DFT results

## V_O defect in amorphous InGaZnO4 with a low density of 4.75 g/cm³, 168-atom sample no. 4
DFT (r2SCAN) results
remark: a learned potential made the glass; not checked against measurements
mean relative energy of all O-site configurations, each locally relaxed only, vs. the lowest-energy structure found, charge +2: 1.71 eV
standard deviation of the energy among all O sites at charge state +2 after local relaxation only: 0.75 eV

## amorphous SiO2 surface with an OH density of 4.1 nm⁻², reaction O-[C5H15N2Si]* + Hf(NMe2)4 → O-Hf(NMe2)3* + [C5H15N2Si]NMe2 (Hf(NMe2)4 = tetrakis(dimethylamido)hafnium) at a full inhibitor layer of tris(dimethylamino)(methyl)silane (bound by SiMe(NMe2)3 + H* → SiC5H15N2* + C2H7N; 1.4 per nm²), less one molecule per cell,, 1.45 nm² cell, gas at 10 Pa
transition-state theory on ωB97M-V//r²SCAN+rVV10 results
remark: not checked against measurements; one patch of a glass that a learned potential made; the slab has a lower form; with estimated vibrations
base-10 logarithm of the unimolecular rate constant from the adsorbed state in s⁻¹ at 250 °C: -6.4